crystal; space group; system; theory; result
ZrNi4Ag; F-43m; +2.4% biaxial strain in the (001) plane, other dimensions held; r²SCAN+SOC; calculated band gap 0.00 eV
Rb₂HfF₆; P3̄m1, no. 164; -; r2SCAN meta-GGA; "lowest optical phonon at the zone centre (negative if imaginary) 46.74 cm⁻¹; mean electronic relative permittivity 2.133; long-wavelength refractive index (mean over directions) 1.460; birefringence (extraordinary less ordinary index) -0.017"
PdAlO₂; R3̄m, no. 166; -; rVV10; formation energy -2.20 eV per atom
Pt₂CuAl; P4/mmm, no. 123; -; AM05; density of states within about 0.4 eV of the Fermi level 0.212 states/eV per atom